ordered Hf₀.₅Zr₀.₅O₂ (Pc), tungsten-on-hafnium substitution (W_Hf), polar orthorhombic phase, Hf and Zr in alternate (001) planes, charge -1, spin 3/2, about C1 symmetry, nucleus: Hf with 7 O at 2.04 to 2.24 Å, 3.42 Å from the atom with the most spin
functional: DD-PBE0 on HSE06 geometries
remark: hardly checked against measurements for such a metal; the isotropic part lacks core polarization
¹⁷⁷Hf isotropic hyperfine parameter a_iso: 4.42 MHz
¹⁷⁷Hf anisotropic hyperfine parameter b (A∥ = a + 2b): 0.19 MHz

monoclinic HfO₂ (P2₁/c), silicon-calcium pair (Si_Hf–Ca_Hf), charge -1, spin 1/2, about C1 symmetry, nucleus: Hf with 7 O at 2.02 to 2.33 Å, 3.54 Å from the atom with the most spin
functional: HSE06
remark: this charge is never the stable one; the isotropic part lacks core polarization
¹⁷⁷Hf isotropic hyperfine parameter a_iso: -9.70 MHz
¹⁷⁷Hf anisotropic hyperfine parameter b (A∥ = a + 2b): 0.70 MHz